Calculated properties

We ran r2SCAN on a Ga atom (bonded to 4 O; 3.29 Å from the defect) at interstitial H (charge -1; as H on metal; nearest metals Zn at 1.7 Å, Zn at 1.7 Å, Ga at 3.3 Å, Zn at 3.5 Å and In at 3.7 Å) in low-density a-InGaZnO₄ (ρ = 5.53 g/cm³) (remark: not checked against measurements; a learned potential made the glass; usually not the lowest form at this charge; without the cell's charged background, about 0.2 eV higher per unit of positive charge; with the core hole its sign may differ) and found that its ΔEB(Ga 1s, initial state) with respect to the pristine-film Ga average is -0.72 eV and its defect-induced initial-state shift in the Ga 1s binding energy of the same atom is -0.36 eV.